## orthorhombic HCoSe2 in Cmcm, no. 63, using the HFeSe2 cell parameters
GGA-PBEsol results
nearest-neighbor distance averaged over all atoms: 2.049 Å
mean bond length between the Co site and its 6 nearest neighbours: 2.355 Å

## orthorhombic Ti-Ni-Al compound TiNiAl4 in Amm2, no. 38, +1.5% shear, axes [100] and [001]
GGA-PBEsol results
nearest-neighbor distance averaged over all atoms: 2.571 Å
minimum first-shell coordination distance d_min of Ti: 2.692 Å
d_max from Ti to its first coordination shell: 2.952 Å

## cubic Mo-Ga compound MoGa7 in Fm-3m, no. 225
GGA-PBEsol results
nearest-neighbor distance averaged over all atoms: 2.830 Å
lattice parameter a: 8.005 Å
mean bond length between the Ga site and its 12 nearest neighbours: 2.830 Å

## Ru5Si3 in P63/mcm, on the lattice of Fe5Si3
GGA-PBE results
nearest-neighbor distance averaged over all atoms: 2.324 Å
d_avg (Ru site to first-shell neighbours): 2.612 Å

## trigonal ordered Si0.5Ge0.5 in P3m1, no. 156, +2% (10-10) biaxial strain, out-of-plane dimension fixed
GGA-PBEsol results
nearest-neighbor distance averaged over all atoms: 2.417 Å
minimum first-shell coordination distance d_min of Si: 2.391 Å
d_max from Si to its first coordination shell: 2.448 Å

## orthorhombic Fe-Co-Pd-Ni compound FeCoPdNi in Pmmm, no. 47, +3.6% shear, axes [001] and [100]
GGA-PBEsol results
nearest-neighbor distance averaged over all atoms: 2.518 Å
minimum first-shell coordination distance d_min of Ni: 2.518 Å
d_max from Ni to its first coordination shell: 2.610 Å

## Bi2Sb2As3Br3 in Cm, -3.6% uniaxial strain along [010], other dimensions held
PBE+D3(BJ) results
nearest-neighbor distance averaged over all atoms: 2.741 Å
minimum first-shell coordination distance d_min of Bi: 2.766 Å
d_max from Bi to its first coordination shell: 3.009 Å

## rhombohedral ordered Hg0.5Zn0.5S0.5Se0.5 in R3m, no. 160, +3% (0001) biaxial strain, out-of-plane dimension fixed
GGA-PBEsol results
nearest-neighbor distance averaged over all atoms: 2.444 Å
minimum first-shell coordination distance d_min of Se: 2.532 Å
d_max from Se to its first coordination shell: 2.675 Å